Computed values

- zinc-blende Si0.5Ge0.5, Ag_Si center, an ordered alloy, charge +1, spin 1, about Cs symmetry, nucleus: Si with 4 Ge at 2.40 Å, 5.97 Å from the atom with the most spin, mean of 4 alike: HSE net spin on the atom (in its Voronoi cell) 0.017 electrons, net s spin on the atom (in its PAW sphere) 0.001 electrons, net p spin on the atom (in its PAW sphere) 0.007 electrons, net d spin on the atom (in its PAW sphere) 0.001 electrons
- single oxygen vacancy near the interface between (100)-oriented orthorhombic HfO2 and the amorphous SiO2 beneath it, 5.0 Å into the amorphous SiO2 from interface 1, total charge 0, reaction: Si-Si + H2 → Si-H + H-Si: r²SCAN (remark: one path at one site in one model; may include a change elsewhere in the stack; not checked against measurements) forward barrier 2.01 eV, reverse barrier 2.83 eV, reaction energy (final less initial state) -0.82 eV
- reaction Co(iPr-amd)2(g) + 17/10 SiH4(g) → Co(s) + 17/10 SiH3N(C(CH3)(NCH(CH3)2))(CH(CH3)2)(g) + 1/4 CH3CH2CH3(g) + 3/5 HCN(g) + 21/20 CH4(g), iPr-amd: N,N'-diisopropylacetamidinate: RPBE//rev-vdW-DF2 (remark: this method missed its lab check, putting depositions too far uphill) electronic reaction energy -1.99 eV, reaction free energy with each gas at 1 bar (200 °C) -2.75 eV, reaction free energy with each gas at 1 bar (300 °C) -2.92 eV, reaction free energy with each gas at 1 bar (400 °C) -3.09 eV
- third transition state in the aqueous cleavage of the Si-N bond of Si(NH2)2(OH)-NH2 (a cluster model of silicon nitride) by two HF, 3 further explicit waters, etchant at 1 mol/L, its parts already together, associative path; at this point: Si-N breaks: ωB97M-V/SMD//B3LYP-D4 Si-N Wiberg bond order (bond to the leaving group) 0.07, intrinsic atomic orbital charge on the central Si 1.93 e, intrinsic atomic orbital charge on the leaving N -0.86 e
- alpha-BeO, Ar_i center: DD-RSH-CAM (remark: the guest may have taken a host atom's site) distance from the Ar atom to its nearest neighbour, Be (charge +4) 2.14 Å, distance from the Ar atom to its nearest neighbour, Be (charge +3) 2.18 Å, distance from the Ar atom to its nearest neighbour, Be (charge +2) 2.16 Å
- H-terminated Si(110) (one H per surface Si atom), etch step (*Si)(*SiH)2SiH + F2(g) → (*Si)(*SiH)2SiF + HF(g) (F2 replacing H), 1.25 nm² cell: HSE06-D3(BJ)//r2SCAN+rVV10 (remark: not checked against measurements; the molecule's second half may instead land elsewhere or escape) reaction energy (from the separated reactants to the adsorbed products, before desorption) -6.75 eV, desorption energy of the gaseous product 0.10 eV
- wurtzite Al0.67Sc0.33N(0001) film sandwiched between Ti-terminated TiN(111) electrodes under short-circuit conditions, 8 cation planes thick, ordered alloy with zigzag chains of the rarer cation, rock-salt TiN strained to fit the film, single domain, with In in place of all the outermost cations at its top interface, polarized toward the top interface, at the interface that the polarization points toward: r2SCAN+rVV10 (remark: not checked against measurements; the electrode is strained by up to 5.6%; an interface reacted; the film reconstructed here) areal density of contacts from the film's N to the electrode's Ti 32.6 per nm², shortest length of contacts from the film's N to the electrode's Ti 1.95 Å, mean length of contacts from the film's N to the electrode's Ti 1.98 Å, areal density of contacts from the film's In to the electrode's Ti 25.3 per nm², shortest length of contacts from the film's In to the electrode's Ti 2.87 Å, mean length of contacts from the film's In to the electrode's Ti 3.19 Å
- CH2OH adsorbed on the Mo(321) surface with 2.4 preadsorbed Cp ligands per nm², 1.67 nm² cell: rev-vdW-DF2 (remark: the layer has a lower arrangement that the search missed) shortest bond from adsorbate C to surface Mo 2.31 Å, shortest bond from adsorbate O to surface Mo 2.28 Å, longest C-H bond length within the adsorbate 1.11 Å, C-O bond length within the adsorbate 1.45 Å, O-H bond length within the adsorbate 1.01 Å
- Cl substituting for Al at the coincidence interface of Al-terminated θ-CuAl2(001) with N-terminated WC-type TaN(0001), one solute atom per 1.08 nm², matched at 3:15 surface cells, rotated by 15°, TaN strained by 0.1% and -3.7%: RPBE (remark: not checked against measurements; an idealized interface, with no sites tried inside the TaN; may depend strongly on the coverage; the solute relaxes over 1 Å off that site) segregation energy from a substitutional site in bulk CuAl2 (negative if bound) (most stable site) -1.67 eV
- alpha-Al2O3, Ni_i center, charge -1, spin 1/2, about C1 symmetry, nucleus: Al with 5 O at 1.79 to 2.15 Å and 1 Ni at 2.18 Å, 2.18 Å from the atom with the most spin: HSE (remark: this charge is never the stable one; the isotropic part lacks core polarization) isotropic ²⁷Al hyperfine coupling a 117 MHz, axial ²⁷Al hyperfine coupling b (A∥ = a + 2b) 2.83 MHz
- interstitial H in non-crystalline In-Zn oxide of metal ratio In:Zn = 1:5, 150-atom sample no. 5: HISS + transition-state theory with r2SCAN prefactors (remark: a learned potential made the glass; the activation energy is too high, to judge by measurements) log10 of the defect's diffusivity in cm²/s (charge +1, at 100 °C) -17.6, log10 of the defect's diffusivity in cm²/s (charge +1, at 200 °C) -14.1
- hydroxylated monoclinic ZrO2(-111), with 4.5 bridging OH per nm², surface Zr atom (bonded to 6 O, and to Cl of the adsorbate; 1.6 Å below the adsorbate-free surface's top heavy atom) beside the adsorbed product of the step O-H* + TaCl5 → O-TaCl4* + HCl, coverage 0.75 per nm²: HSE06 ΔSCF on r2SCAN+rVV10 geometries (remark: its lab check passed, but had no case like this; its calibration, in a metal, may not carry over; the product may have lower forms; less sure for a transition metal in a compound) core-level Zr 3d5/2 binding energy (from the vacuum level of the adsorbate-free surface, calibrated to one measured line) 185.92 eV
- the reaction SiH3N(CH3)2* → N(CH3)2* + SiH3* on Si-terminated tetragonal MoSi2(112) precovered with 8.1 Cl per nm², 1.24 nm² cell: RPBE//rev-vdW-DF2 (remark: the layer has a lower arrangement that the search missed; the surface itself rearranges; the layer rearranges into a higher form than its reference, and a lower one may exist; may include a further rebuilding of the surface; it binds differently on the clean surface) energy of the transition state less that on the clean surface, both relative to the gas 4.60 eV
- beta-Si3N4 (0001) (clean surface), C atom (in C4F5; bonded to 2 F and 2 C) of reacted octafluorocyclobutane (split into C4F5 (on N and Si) and 3 × F (on Si)), coverage 0.67 per nm²: PBEsol ΔSCF on r2SCAN+rVV10 geometries (remark: not checked against measurements; the surface is metastable, as it has a lower form; other products may be lower; less sure, as electrons probably drifted into a level that the hole pulls down) core-level C 1s binding-energy shift (relative to C bonded to 2 F and 2 C in gaseous C4F8) -1.81 eV
- clean AlN(10-10) slab, N atom (in C6H16NSi; bonded to 2 C and Si, and to Al of the surface) of reacted SiH3(NiPr2) (split into C6H16NSi (on Al and N) and H (on Al)), coverage 1.08 per nm²: r2SCAN ΔSCF on r2SCAN+rVV10 geometries (remark: its lab check passed, but had no case like this; other products may be lower) core-level N 1s binding energy (from the vacuum level of the adsorbate-free surface, calibrated to one measured line) 404.60 eV, core-level N 1s binding-energy shift (relative to the substrate's own line) 3.49 eV, initial-state part of the N 1s shift (relative to the substrate's own line) 3.17 eV, final-state (screening) part of the N 1s shift (relative to the substrate's own line) 0.32 eV
- gaseous GeMe3(NiPr2), name: (diisopropylamino)trimethylgermane: ωB97M-V//ωB97X-D3(BJ) change in the cation's energy on relaxing from the neutral's geometry -0.44 eV
- product complex of the gas-phase protolysis Co(EtCp)2 + N2H4 → Co(NH2NH)(EtCp) + EtCpH, doublet; EtCpH: 1-ethylcyclopentadiene: r2SCAN-D4//ωB97X-D3(BJ) (remark: not checked against measurements) enthalpy at 298 K relative to the separated reactants 68.0 kJ/mol
- amorphous In-Ga-Zn-O (In:Ga:Zn = 2:1:2), O atom (bonded to 1 In, 1 Ga and 1 Zn; 3.97 Å from the defect) at an O vacancy holding one H (charge +1; as H on metal; the missing O was bonded to 1 In, 1 Ga and 1 Zn; nearest metals Ga at 1.9 Å, Zn at 2.2 Å, Zn at 2.7 Å, In at 3.0 Å and Ga at 3.7 Å): r²SCAN (remark: such values missed their lab check; a learned potential made the glass; the sign means little, as η is near 1) quadrupole coupling C_Q of ¹⁷O -3.69 MHz, field-gradient asymmetry η 0.95
- molybdenum on the Al sublattice at the Σ3 (111)[1-10] symmetric tilt grain boundary in RuAl with the CsCl structure, 3.24 solute atoms per nm²: r2SCAN + Landauer transport (remark: this method missed its lab check on pure metals' clean boundaries; the solute hardly binds there; the solute's site lies off the boundary plane; the functionals differ widely on the added resistance; may not be converged) specific resistance added to the clean boundary's 0.040 fΩ m², specific resistance 1.55 fΩ m², mean electron reflection probability 68.2 %, Landauer conductance per area 0.4406 ×10¹⁵ S/m²
- wurtzite ZnO [P63mc], Bi on Zn's site, net spin 1 μB at charge +2 and 0 μB at charge +1: DD-r2SCAN (remark: such barriers missed their lab check, and real ones can be far lower) Marcus capture barrier (electron capture at charge +2) 1.12 eV, classical capture barrier from the configuration-coordinate curves (hole capture at charge +1) 0.00 eV, Marcus capture barrier (hole capture at charge +1) 0.00 eV
- reaction CH3C* → CH3* + C* on Al/Cu-terminated η2-CuAl(001) (axes b < c < a): RPBE//rev-vdW-DF2 (remark: not checked against measurements) reaction energy (each species adsorbed separately) 0.22 eV
- aqueous [Sn(H3SiO4)(OH)4(H2O)]⁻, octahedral, singlet, ligand bound by 1 O, protonated at O ×3; ligand, in any protonation state: silicate: ωB97M-V/SMD//B3LYP-D4 with 12 explicit outer waters total intrinsic atomic orbital charge on the outer waters -0.24 e
- wurtzite GaN [P63mc], In on Ga's site next to Zn on Ga's site, net spin 1 μB at charge 0 and 0 μB at charge -1: r²SCAN (remark: such values missed their lab check) relaxation energy (charge 0, from the geometry of charge -1) 0.18 eV, Huang Rhys factor (charge 0, from the geometry of charge -1) 2.6, effective phonon energy (charge 0, along the 0/-1 configuration coordinate) 31 meV, relaxation energy (charge -1, from the geometry of charge 0) 0.19 eV, Huang Rhys factor (charge -1, from the geometry of charge 0) 2.9, effective phonon energy (charge -1, along the 0/-1 configuration coordinate) 38 meV
- amorphous In-Zn-O with In:Zn = 2:1, O atom (bonded to 4 In; 3.82 Å from the defect) at an O vacancy (charge +2; the missing O was bonded to 3 In; nearest metals In at 2.3 Å, In at 2.3 Å, In at 2.4 Å, Zn at 3.1 Å and In at 3.6 Å): LAK on r2SCAN geometries (remark: such values missed their lab check; a learned potential made the glass) quadrupole coupling C_Q of ¹⁷O -0.47 MHz